First-principles data

Crystal  Symmetry  System  Theory  Remark  Surface energy [J/m²]  experiment
RbAsF6 (11-20)  R-3  7.8-Å-thick slab  PBE  -  0.1  -
wurtzite AlAs  P63mc  (11-20) surface, 8.0 Å film  PBEsol  -  0.7  -
zinc blende FeN (110)  F-43m  10.3-Å-thick slab  RPBE  doubtful: it includes the strain energy of another functional's geometry  1.7  -
LiAlS2 (11-20)  R3m  11.3-Å-thick slab  r2SCAN  doubtful: it includes the strain energy of another functional's geometry  0.4  -
NaCl (110)  -  15.8-Å-thick slab  PBE+D4  doubtful: it includes the strain energy of another functional's geometry  0.4  NaCl (Fm-3m): surface energy = 0.3 J/m² (experimental)
CdHgSeTe (11-20)  R3m  9.1-Å-thick slab  PBE  -  0.1  -
fluorite-type SrCl2 (111)  -  4.0-Å-thick slab  PBE  -  0.2  -
Si3C2Ge (100)  I-4m2  4.9-Å-thick slab  PET-MAD-S 1.6 (machine-learned potential)  -  1.7  -